First-principles data

ZnSi in Pnma, on the lattice of MgSi
functional: DFT-r2SCAN
density of states within about 0.4 eV of the Fermi level: 0.259 states/eV per atom

Rb2Ag2ThS4 in C2/m
functional: PET-OMat-S (machine-learned potential)
volume: 27.0 Å³/atom

Ti5WCu2 in I4/mmm
functional: DFT-PBEsol
volume: 14.9 Å³/atom

Ta2Ru2CN in Pm
functional: DFT-PBEsol
remark: without LO-TO splitting
highest zone-center phonon frequency: 655 cm-1

CrFe2ZnN in P4/mmm
functional: DFT-r2SCAN
remark: without LO-TO splitting
highest zone-center phonon frequency: 670 cm-1

CdY2Ag in P4/mmm, biaxially strained by +2.4% in the (001) plane
functional: DFT-PBEsol
remark: doubtful
energy relative to the unstrained cell: 7.420 meV/atom

HfZrInAl in P4mm, fixed HfTiInAl cell
functional: TM
density of states within about 0.2 eV of the Fermi level: 0.679 states/eV per atom
mean Fermi velocity: 4.105 10⁵ m/s

CaMgSbH in P4/nmm, fixed CaMgBiH cell
functional: TPSSh
theoretical band gap: 0.87 eV

Rb2Li2ZnCdSe4 in C222
functional: DFT-r2SCAN
remark: without LO-TO splitting
highest zone-center phonon frequency: 371 cm-1

Pb2SnSSe2 in P-3m1
functional: PET-MAD-S 1.6 (machine-learned potential)
bulk modulus: 51 GPa

RhCoP in P4/nmm
functional: DFT-PBEsol
lowest optical phonon at the zone centre (negative if imaginary): 113.0 cm⁻¹

ordered InP0.8Sb0.2 in R3m
functional: r2SCAN+rVV10
theoretical band gap: 0.00 eV

ordered ZnS0.5Te0.5 in P3m1, ε_[0001] = +3%, uniaxial
functional: DFT-r2SCAN
energy relative to the unstrained cell: 6.795 meV/atom
uniaxial stress, positive in tension: 3.150 GPa

W2Rh in Fd-3m, fixed Cr2Rh cell
functional: HISS
density of states within about 0.2 eV of the Fermi level: 0.385 states/eV per atom

VNi in P4/mmm
functional: DFT-PBEsol
density of states within about 0.2 eV of the Fermi level: 0.924 states/eV per atom
mean Fermi velocity: 3.687 10⁵ m/s

ZrRhPdAg in Pmmm
functional: DFT-r2SCAN
formation energy: -0.59 eV/atom